* IrWO₅ (space group Amm2, orthorhombic), Cl replacing O (Cl_O) (next to 2 Ir and 1 W), sublattice concentration 1/20: r2SCAN cell length a 3.761 angstrom, b lattice parameter 3.932 angstrom, c lattice constant 12.50 angstrom, relative change in mean atomic volume 1.624 %
* HfVS₂Se₂, Te replacing Se (Te_Se) (next to 2 Hf and 1 V) in a sheet, sublattice concentration 1/12: PBEsol cell length a 3.461 angstrom, b lattice parameter 6.004 angstrom, vertical height h between the lowest and highest atoms 3.365 angstrom, average distance from the dopant site to its 3 nearest neighbors 2.828 angstrom, change in the in-plane area per atom 0.415 %
* Si2GeSn (space group R-3m), Sb substituting for Si (next to 3 Ge and 1 Sn), 1 in 16: r2SCAN cell length a 4.130 angstrom, c lattice constant 40.24 angstrom, average distance from the dopant site to its 4 nearest neighbors 2.728 angstrom, relative change in mean atomic volume 2.019 %
* AuBiOS (space group Cmme): r2SCAN cell length a 5.640 angstrom, b lattice parameter 5.665 angstrom, c lattice constant 9.235 angstrom